At the r²SCAN level, Ca2PdSn6 (Amm2, orthorhombic) shows a resistivity times mean free path along worst axis of 66.3 ×10⁻¹⁶ Ω m².